InSb (Pmma) by DFT (r2SCAN) => calculated electronic band gap 0.00 eV; vs experiment: InSb (F-43m): band gap 0.17 eV (298 K)